Simulation summary

With r2SCAN, we obtain for ReSc6O12 in R-3 a maximum spin magnetic moment on a single atom of 0.536 μB.